Calculated properties

## Co3Pd in P4/mmm
OFR2 results
DOS within ~0.4 eV of E_F: 1.072 states/eV per atom
spin polarization near the Fermi level: -70.56 %
max. atomic spin moment m_s: 1.875 μ_B

## GaAl3AsSb3(11-20) in P3m1, film 8.5 angstroms in thickness
r2SCAN+SOC results
remark: doubtful: it includes the strain energy of another functional's geometry
surface energy σ: 0.52 J/m2

## AgAl(001) in P2_1/m, film 19.9 angstroms in thickness
r2SCAN+D3(BJ)-ATM+SOC results
work function: 4.45 eV

## Fe2Si in P-3m1, Os substituting for Fe (next to 8 Fe), 1/24 substitution
hybrid DFT (HSE06) results
remark: doubtful: it includes the strain energy of another functional's geometry
ΔE_sub: -1.11 eV

## Fe3Co2PtNi6 in P3m1
MACE-MPA-0 (machine-learned potential) results
E_f: 0.02 eV atom⁻¹

## BaSr2Y3Ag3In3 in Imm2
DFT-PBEsol results
E_f: -0.30 eV atom⁻¹

## Ti5Sn4 in P63/mcm, neutral Ti vacancy (7-fold site), 36-atom cell
DFT-PBEsol results
DOS within ~0.4 eV of E_F: 0.840 states/eV per atom

## Be2SnSiAs4 in I-4
MS1 results
volume per atom: 20.7 A^3/atom

## ZrV3C4 in R-3m
r2SCAN+SOC results
remark: doubtful: it includes the strain energy of another functional's geometry
E_f: -0.62 eV atom⁻¹

## Ag2Te3(010) in Immm, film 13.0 angstroms in thickness
PBEsol+D3(BJ) results
remark: doubtful
DOS within ~0.2 eV of E_F: 0.338 states/eV per atom

## ZrTiNb2N4 in P3m1, S substituting for N (next to 3 Nb and 3 Ti), 1 in 16
vdW-DF3-opt1 results
DOS within ~0.4 eV of E_F: 0.331 states/eV per atom

## Cs2NiBr5 in I4mm, (100) surface, 18.8 Å film
HISS results
max. atomic spin moment m_s: 1.290 μ_B